Computed values

RuIrCuAl [P4mm, no. 99], (110) surface plane, film thickness 6.1 Å by DFT-r2SCAN -> density of states within about 0.2 eV of the Fermi energy 0.934 states/eV per atom
Y4AsTe3 [I4/mmm] by DFT-PBEsol -> density of states within about 0.2 eV of the Fermi energy 0.424 states/eV per atom, isotropic shear modulus μ (Hill approximation) 33.35 GPa, Young's modulus (Voigt–Reuss–Hill average) 86.38 GPa, C11 186.3 GPa, C12 14.93 GPa, C13 19.09 GPa
Mg6IrPd2 [P-3m1, no. 164] by DFT-r2SCAN -> density of states within about 0.2 eV of the Fermi energy 0.338 states/eV per atom
PtSi2 [Pnnm, no. 58], (110) surface plane, film thickness 12.3 Å by r2SCAN+SOC -> density of states within about 0.2 eV of the Fermi energy 0.289 states/eV per atom
ZrCd [P4/nmm], (100) surface, 9.2 Å film by DFT-r2SCAN -> density of states within about 0.2 eV of the Fermi energy 0.941 states/eV per atom
VZnGa2 [I-4m2, no. 119], (100) surface plane, film thickness 3.6 Å by DFT-HSE06 (remark: doubtful: the cells may be in different spin or electronic states, so their differences needn't come from the stated change) -> density of states within about 0.2 eV of the Fermi energy 0.392 states/eV per atom
PdNiSn4 [P21/c, no. 14], (010) surface plane, film thickness 7.0 Å by DFT-PBEsol (remark: doubtful: the cells may differ in a second way, such as a distortion that only some of them made, so their differences needn't come from the stated change) -> density of states within about 0.2 eV of the Fermi energy 0.283 states/eV per atom
RhPd, (0001) surface slab, thickness ≈ 9 Å, indexed as {0001} in the underlying hexagonal cell, Au substituted for the outermost Pd by rVV10 -> density of states within about 0.2 eV of the Fermi energy 1.222 states/eV per atom
Mn5ZnGa2 [I4/mmm, no. 139], (100) surface plane, film thickness 9.4 Å by DFT-r2SCAN -> density of states within about 0.2 eV of the Fermi energy 0.627 states/eV per atom, spin polarisation near the Fermi level -47.42 %, highest spin moment of any atom 4.101 μB
CrIr5 [Cmmm, no. 65], (010) surface plane, film thickness 5.7 Å by r2SCAN+SOC -> density of states within about 0.2 eV of the Fermi energy 1.004 states/eV per atom, highest spin moment of any atom 2.201 μB, magnitude of the largest atomic orbital magnetic moment 0.105 μB
In2Se, (001) film, about 9 Å thick, with Ag for the outermost In by DFT-r2SCAN -> density of states within about 0.2 eV of the Fermi energy 0.379 states/eV per atom
Zr2VTe6 [C2/m], sheet, 1 layer by DFT (LDA) -> density of states within about 0.2 eV of the Fermi energy 0.661 states/eV per atom, spin polarisation near the Fermi level 72.23 %, highest spin moment of any atom 1.649 μB
Co2PtNi4 [Imm2], (010) surface, 8.7 Å film by DFT-r2SCAN -> density of states within about 0.2 eV of the Fermi energy 1.008 states/eV per atom, spin polarisation near the Fermi level -68.62 %, highest spin moment of any atom 2.116 μB
Ta5S8 [C2/m, no. 12], freestanding sheet, 1 layer thick by DFT (LDA) -> density of states within about 0.2 eV of the Fermi energy 0.300 states/eV per atom
Au2In [I4/mcm, no. 140] by DFT-r2SCAN -> density of states within about 0.2 eV of the Fermi energy 0.268 states/eV per atom
Pd3S2 [R32, no. 155], (10-11) surface plane, film thickness 8.7 Å by r2SCAN+rVV10 -> density of states within about 0.2 eV of the Fermi energy 0.443 states/eV per atom